Simulation summary

Cr5 Mn1, (100) film, slab thickness ca. 13 Å, Miller indices {100} in the underlying cubic lattice, Ti substitution at the outermost Cr positions / DFT (PBEsol) (remark: doubtful) / net spin moment: 0.00 μB per atom
RhNiCu2 (C2/m), (010) surface, 3.8 Å film / DFT (r2SCAN) / net spin moment: 0.41 μB per atom
Cu1 Sb2 Tb1 (P4/nmm, tetragonal) / MS-B86bl / net spin moment: 1.46 μB per atom
As3 Ba1 Mn3 (0001) (P6_3/m, hexagonal), 6.1 Å thick / DFT (r2SCAN) / net spin moment: 1.81 μB per atom
N5 Ti1 V1 Zr3 (010) (Imm2, orthorhombic), 6.7 Å thick / hybrid DFT (HSE06) (remark: not the ground state) / net spin moment: 0.29 μB per atom
MnPdNi4 (P-1) / hybrid DFT (HSE06) / net spin moment: 1.31 μB per atom
C1 Ga1 Mn1 Mo1 (11-20) (P-3m1, trigonal), 7.4 Å thick / r2SCAN+rVV10 / net spin moment: 0.74 μB per atom
Co1 Pt3 (110) (Pmmm, orthorhombic), 8.8 Å thick / vdW-DF / net spin moment: 0.73 μB per atom
Cl6 Cs2 Mn1 Tl1, (110) film, about 8 Å thick, orientation given in the ordered crystal's axes, with iodine in place of the outermost chlorine / DFT (PBEsol) / net spin moment: 0.40 μB per atom
CmPd3 (111) (Pm-3m, cubic), 9.4 Å thick / v2-sregTM (remark: not the ground state) / net spin moment: 1.77 μB per atom
Se2 V1 (P-6m2, hexagonal), sheet, number of layers: 3 / SCAN+rVV10 / net spin moment: 0.33 μB per atom
anti-ThCr2Si2-type Gd2BiO2 / DFT (PBEsol) / net spin moment: 2.80 μB per atom
Cu3 Eu2 Ga4 Zn1 (Cm, monoclinic) / hybrid DFT (HSE06) / net spin moment: 1.44 μB per atom
In2 Ti3 (10-11) (R-3m, rhombohedral), 3.9 Å thick / DFT (r2SCAN) / net spin moment: 0.74 μB per atom
Ba1 O6 Rh1 Ta1 (11-20) (P312, trigonal), 10.5 Å thick / hybrid DFT (HSE06) / net spin moment: 0.11 μB per atom
Co1 Fe4 (10-10) (P-3m1, trigonal), 6.3 Å thick / DFT (r2SCAN) / net spin moment: 2.68 μB per atom
Fe1 Zn2 (I4_1/amd, tetragonal) / DFT (PBEsol) / net spin moment: 0.71 μB per atom
Co3 Ni1 (11-20) (R-3m, rhombohedral), 4.9 Å thick / r2SCAN+rVV10 / net spin moment: 1.61 μB per atom
Co2 O7 V2 (110) (C2/m, monoclinic), 9.8 Å thick / r2SCAN+rVV10 / net spin moment: 0.55 μB per atom
Co2 Se3 Ti1 (P2_1/m, monoclinic) / hybrid DFT (HSE06) / net spin moment: 0.67 μB per atom
Ba2 Ni1 O6 U1 (Fm-3m, cubic) / TM / net spin moment: 0.20 μB per atom
MnB4 (Pnnm), (010) surface, 16.0 Å film / mBEEF (remark: doubtful) / net spin moment: 0.18 μB per atom
Ga1 Mn2 W1 (110) (Fm-3m, cubic), 4.1 Å thick / hybrid DFT (HSE06) (remark: doubtful: the cells may be in different spin or electronic states, so their differences needn't come from the stated change) / net spin moment: 1.27 μB per atom
TaMoFe4 (P-3m1), (10-10) surface, 8.1 Å film / DFT (r2SCAN) (remark: doubtful) / net spin moment: 1.41 μB per atom
Sn1 Ti1 Zr1, (001) film, thickness ≈ 8 Å, indices referred to the ordered cell / DFT (r2SCAN) / net spin moment: 0.45 μB per atom
F1 O1 Pu1 (100) (P4/nmm, tetragonal), 7.8 Å thick / DFT (PBEsol) / net spin moment: 1.67 μB per atom
Fe4 Ga4 Y3 (001) (I-43m, cubic), 3.6 Å thick / HSE12 / net spin moment: 0.82 μB per atom
Mn1 Ni1 S1 Se3 (Cm, monoclinic) / hybrid DFT (HSE06) (remark: doubtful) / net spin moment: 0.42 μB per atom
La2 Mg1 Mn1 O6 (11-20) (R-3, rhombohedral), 8.2 Å thick / HISS / net spin moment: 0.30 μB per atom
Co1 Cu3 Ni1 (I4mm, tetragonal) / DFT (r2SCAN) / net spin moment: 0.49 μB per atom
Cu1 Fe1 Pd2 (110) (P4/mmm, tetragonal), 5.8 Å thick / DFT (r2SCAN) / net spin moment: 0.96 μB per atom
hexagonal CsVCl3 (P63/mmc), (11-20) surface, 10.8 Å film / HSEsol (remark: not the ground state) / net spin moment: 0.60 μB per atom